Calculated properties

[r²SCAN] YAgHfS4 (space group Imma), V_Y×, 28-atom cell, from the pure elements: formation energy = 9.35 eV
[HISS] Zr2Ti3N5 (space group Immm): computed band gap = 0.00 eV
[GGA-PBEsol] Mn4Cr3Ru (space group Pmmm) (remark: doubtful): formation energy = 0.09 eV per atom
[PBEsol+DMFT] Fe4NiPt3 (space group I4/mmm): largest lasting moment of a d shell in the paramagnet = 2.463 μB, largest instantaneous moment of a d shell = 2.736 μB